[PBE0] m-zirconia, defect pair of La at the Zr position and Y at the Zr position (LaZr–YZr): E_bind for La(Zr)^0 + Y(Zr)^0 → (La(Zr)–Y(Zr))^0 (> 0 is attractive) = 0.83 eV, E_bind for La(Zr)^-1 + Y(Zr)^-1 → (La(Zr)–Y(Zr))^-2 (> 0 is attractive) = -0.12 eV
[r2SCAN with HSE06 band edges] titanium pyroarsenate [No. 15], vacant Ti site (VTi) (remark: further charges may be stable): (-2/-4) level relative to the valence band maximum = 2.74 eV, (-2/-4) level's depth below the conduction band minimum = 1.84 eV
[r²SCAN] (101) Y3RuPd2 surface [No. 123], terminated by YPd over YRu: work function = 3.30 eV
[r2SCAN+U] (001) Sr2MnMoO6 surface [No. 87], terminated by MnMoO4 over O, from the bulk band edges: CBM depth below vacuum = 4.11 eV